Computed values

Calculations on CH$_{2}$CH$_{2}$OH adsorbed on Ru(0001) precovered with 1.3 hfac per nm² (1.59 nm² cell, hfac: hexafluoroacetylacetonate) with rev-vdW-DF2 (remark: this method missed its lab check on clean surfaces; the clean surface's cell may differ in width) yield an adsorption energy difference from the bare surface (positive if weaker) of -0.39 eV.
Calculations on N2 adsorbed on Mo(110) precovered with 2.9 (CH3)3CN per nm² (1.75 nm² cell) with RPBE//rev-vdW-DF2 (remark: the same calculation in rev-vdW-DF2 missed its lab check on clean surfaces; the clean surface's cell may differ in width) yield an adsorption energy difference from the bare surface (positive if weaker) of 0.30 eV.
Calculations on adsorbed Si$_{3}$H$_{8}$ on the Si-terminated (110) surface of Mo$_{3}$Si at a preadsorbed Si coverage of 8.9 atoms nm⁻² (1.35 nm² surface supercell) with rev-vdW-DF2 (remark: this method missed its lab check on clean surfaces; it may split as it lands; it binds differently on the clean surface) yield an adsorption energy difference from the bare surface (positive if weaker) of 1.57 eV.
With r2SCAN+rVV10//rev-vdW-DF2, we obtain for N$_{2}$H$_{4}$ on Rh(111) in the presence of preadsorbed EtCp (1.9 ligands/nm²) (1.57 nm² surface supercell) (remark: the same calculation in rev-vdW-DF2 missed its lab check on clean surfaces; the slab's lower magnetic state isn't used; the clean surface's cell may differ in width) an adsorption energy difference from the bare surface (positive if weaker) of 0.56 eV.
Calculations on SiH$_{2}$Cl$_{2}$(ads) on NbSi$_{2}$(10$\bar{1}$2) (Si-term., 7.8 CH$_{3}$O/nm² preadsorbed) (1.53 nm² surface supercell) with r2SCAN+rVV10//rev-vdW-DF2 (remark: the same calculation in rev-vdW-DF2 missed its lab check on clean surfaces; the surface itself rearranges; an adsorbed state may be short-lived; it may split as it lands; it binds differently on the clean surface) yield an adsorption energy difference from the bare surface (positive if weaker) of 0.65 eV.
Calculations on SiH2I adsorbed on Si-terminated CoSi2(111) precovered with 2.7 Me-amd per nm² (1.49 nm² cell, Me-amd: N,N'-dimethylacetamidinate) with optB88-vdW//rev-vdW-DF2 (remark: the same calculation in rev-vdW-DF2 missed its lab check on clean surfaces; an adsorbed state may be short-lived; the layer has a lower arrangement that the search missed; the clean surface's cell may differ in width) yield an adsorption energy difference from the bare surface (positive if weaker) of -0.34 eV.
With rev-vdW-DF2, we obtain for adsorbed AlH(CH$_{3}$)$_{2}$ on the Al-terminated (110) surface of Al$_{3}$Ti at a preadsorbed Al coverage of 17.1 atoms nm⁻² (1.4 nm² surface supercell) (remark: this method missed its lab check on clean surfaces; an adsorbed state may be short-lived) an adsorption energy difference from the bare surface (positive if weaker) of 0.30 eV.
Calculations on WBr5 adsorbed on the Cl-precovered (6.4 nm⁻²), Si-terminated (112) surface of tetragonal WSi2 (simulation cell of 1.24 nm² in the surface plane) with r2SCAN+rVV10//rev-vdW-DF2 (remark: the same calculation in rev-vdW-DF2 missed its lab check on clean surfaces; the surface itself rearranges; the layer rearranges into a higher form than its reference, and a lower one may exist; the layer has a lower arrangement that the search missed; may include a further rebuilding of the surface; it binds differently on the clean surface) yield an adsorption energy difference from the bare surface (positive if weaker) of 2.99 eV.
Calculations on SiH$_{2}$I on Ni/Si-terminated NiSi(111) + 0.6 iPr-dad/nm² precoverage (1.54 nm² cell, iPr-dad: 1,4-diisopropyl-1,4-diazabutadiene) with r2SCAN+rVV10//rev-vdW-DF2 (remark: the same calculation in rev-vdW-DF2 missed its lab check on clean surfaces; the clean surface's cell may differ in width) yield an adsorption energy difference from the bare surface (positive if weaker) of -0.08 eV.
Calculations on MoCl$_{5}$ on the Si-terminated tetragonal MoSi$_{2}$(112) surface at an initial I coverage of 5.6 atoms/nm² (1.24 nm² surface supercell) with r2SCAN+rVV10//rev-vdW-DF2 (remark: the same calculation in rev-vdW-DF2 missed its lab check on clean surfaces; the surface itself rearranges; the layer rearranges into a higher form than its reference, and a lower one may exist; an adsorbed state may be short-lived; the search may have missed a lower arrangement of the layer; it binds differently on the clean surface) yield an adsorption energy difference from the bare surface (positive if weaker) of 2.32 eV.
Calculations on TiI4 on Si-terminated C54 TiSi2(111) with 5.9 preadsorbed I atoms per nm² (simulation cell of 1.36 nm² in the surface plane) with rev-vdW-DF2 (remark: this method missed its lab check on clean surfaces; an adsorbed state may be short-lived; the layer has a lower arrangement that the search missed; it binds differently on the clean surface) yield an adsorption energy difference from the bare surface (positive if weaker) of 0.88 eV.
Calculations on SiCl4 adsorbed on Co/Si-terminated CoSi(100) precovered with 3.2 Me-amd per nm² (1.56 nm² cell, Me-amd: N,N'-dimethylacetamidinate) with optB88-vdW//rev-vdW-DF2 (remark: the same calculation in rev-vdW-DF2 missed its lab check on clean surfaces; the layer has a lower arrangement that the search missed; the clean surface's cell may differ in width; it binds differently on the clean surface) yield an adsorption energy difference from the bare surface (positive if weaker) of 0.06 eV.
With optB88-vdW//rev-vdW-DF2, we obtain for adsorbed Si$_{2}$H$_{6}$ on the mixed Ru/Si-terminated (110) surface of CsCl-type RuSi with a precoverage of 13.4 O atoms per nm² (0.97 nm² surface supercell) (remark: the same calculation in rev-vdW-DF2 missed its lab check on clean surfaces; the surface itself rearranges; it may split as it lands; an adsorbate has partly split; the layer has a lower arrangement that the search missed; may include a further rebuilding of the surface; it binds differently on the clean surface) an adsorption energy difference from the bare surface (positive if weaker) of 2.01 eV.
Calculations on H2O adsorbed on Ir(111) precovered with 2.5 Me-amd per nm² (1.61 nm² cell, Me-amd: N,N'-dimethylacetamidinate) with RPBE//rev-vdW-DF2 (remark: the same calculation in rev-vdW-DF2 missed its lab check on clean surfaces; the clean surface's cell may differ in width; it binds differently on the clean surface) yield an adsorption energy difference from the bare surface (positive if weaker) of -0.30 eV.
With RPBE//rev-vdW-DF2, we obtain for RuCl2(CO)3 on Al-terminated RuAl(100) with 14.9 preadsorbed Al atoms per nm² (simulation cell of 1.07 nm² in the surface plane) (remark: the same calculation in rev-vdW-DF2 missed its lab check on clean surfaces; it may split as it lands; an adsorbed state may be short-lived; the layer is metastable) an adsorption energy difference from the bare surface (positive if weaker) of 1.38 eV.
With rev-vdW-DF2, we obtain for atomic H adsorbed on Al/Sc-terminated Al3Sc(111) precovered with 2.5 (MeCp) per nm² (2.03 nm² cell) (remark: this method missed its lab check on clean surfaces; the surface itself rearranges; may include a further rebuilding of the surface; the clean surface's cell may differ in width) an adsorption energy difference from the bare surface (positive if weaker) of 0.09 eV.
Calculations on SiH$_{3}$SiHSiH$_{3}$ adsorbed on Si-terminated MnP-structured RhSi(011) (b < a < c) precovered with 8.8 Cl nm⁻² (1.58 nm² surface supercell) with rev-vdW-DF2 (remark: this method missed its lab check on clean surfaces; an adsorbed state may be short-lived; an adsorbate has partly split) yield an adsorption energy difference from the bare surface (positive if weaker) of 0.22 eV.
Calculations on SiHI$_{2}$(ads) on TaSi$_{2}$(10$\bar{1}$2) (Si-term., 3.9 N(CH$_{3}$)$_{2}$/nm² preadsorbed) (1.53 nm² surface supercell) with rev-vdW-DF2 (remark: this method missed its lab check on clean surfaces; the layer rearranges into a higher form than its reference, and a lower one may exist; an adsorbed state may be short-lived) yield an adsorption energy difference from the bare surface (positive if weaker) of 1.11 eV.
With RPBE//rev-vdW-DF2, we obtain for SiH2I adsorbed on Si-terminated IrSi(011) (axes b < a < c) precovered with 2.5 CH2CHCH2 per nm² (1.57 nm² cell) (remark: the same calculation in rev-vdW-DF2 missed its lab check on clean surfaces; an adsorbed state may be short-lived) an adsorption energy difference from the bare surface (positive if weaker) of 0.56 eV.